Crystal, Symmetry, Theory, Remark, Result, experiment
CsPt2, P6/mmm, DFT-PBE, -, maximum local moment m_max 0.36 μB; saturation magnetisation μ_0M_s 0.10 T; modulus of the electron spin polarization P(EF) 51 %; magnetic energy difference ΔE = E_other − EFM (lowest-energy other order) 0.0 meV per magnetic atom, -
CeRh6Si4, P-6m2, DFT (r2SCAN), the magnetic order is undecided, maximum local moment m_max 0.30 μB; saturation magnetisation μ_0M_s 0.00 T; modulus of the electron spin polarization P(EF) 0.0 %; magnetic energy difference ΔE = E_other − EFM (lowest-energy other order) -1 meV per magnetic atom, -
L10 AlMn, -, DFT (r2SCAN), -, maximum local moment m_max 3.16 μB; saturation magnetisation μ_0M_s 0.00 T; modulus of the electron spin polarization P(EF) 0.0 %; magnetic energy difference ΔE = E_other − EFM (lowest-energy other order) -48 meV per magnetic atom, "AlMn (phase not stated): saturation magnetisation 0.704 T; AlMn (τ, P4/mmm): ordered moment 1.94 μB (for Mn)"
MnAg2TeO6, P-31c, r2SCAN+U, the magnetic order is undecided, maximum local moment m_max 2.66 μB; saturation magnetisation μ_0M_s 0.00 T; magnetic energy difference ΔE = E_other − EFM (lowest-energy other order) 0.0 meV per magnetic atom, -
VLi2O2, P-3m1, DFT (r2SCAN), -, maximum local moment m_max 2.15 μB; saturation magnetisation μ_0M_s 0.00 T; magnetic energy difference ΔE = E_other − EFM (lowest-energy other order) -219 meV per magnetic atom, -
MnBa2O3, C2/c, r2SCAN+U, -, maximum local moment m_max 3.85 μB; saturation magnetisation μ_0M_s 0.00 T; magnetic energy difference ΔE = E_other − EFM (lowest-energy other order) -91 meV per magnetic atom, -
Ir5Ni3, P-4m2, DFT (r2SCAN), -, maximum local moment m_max 0.53 μB; saturation magnetisation μ_0M_s 0.00 T; modulus of the electron spin polarization P(EF) 0.0 %; magnetic energy difference ΔE = E_other − EFM (lowest-energy other order) -4.6 meV per magnetic atom, -
IrEu2Na2, P-3m1, r2SCAN+rVV10, the magnetic order is undecided, maximum local moment m_max 6.69 μB; saturation magnetisation μ_0M_s 0.00 T; modulus of the electron spin polarization P(EF) 0.0 %; magnetic energy difference ΔE = E_other − EFM (lowest-energy other order) -3 meV per magnetic atom, -